First-principles data

When oxygen vacancy (V_O) in the vicinity of the GeO2/Ge(001) interface (at a depth of 3.5 Å in amorphous GeO2 from interface 2, 2-fold coordinated by Ge) is calculated with TASK (remark: one site in one model; one charge is only metastable; the same calculation in HSE06 missed its lab check), the ε(+2/+1) − E_VBM, Ge is -0.98 eV, the ε(+2/0) − E_VBM, Ge is -1.26 eV, the ε(+1/0) − E_VBM, Ge is -1.55 eV, the ε(0/-1) − E_VBM, Ge is 0.76 eV and the ε(-1/-2) − E_VBM, Ge is 1.30 eV.

When a Ge dangling bond (backed by three Ge) near the interface of Al2O3 on Ge(001) (0.5 Å into the Ge from interface 2, the lower (001) face of Ge against Al2O3) is calculated with HSE06 (remark: one site in one model; this method failed its lab check on Si and SiC), the ε(0/-1) − E_VBM, Ge is 0.07 eV, the energy from the 0/-1 defect level up to the conduction band minimum of germanium is 0.59 eV, the thermodynamic transition level ε(0/-1) relative to the valence band maximum of amorphous Al2O3 is 2.33 eV and the thermodynamic transition level (0/-1), energy below the conduction band minimum of amorphous Al2O3 is 3.11 eV.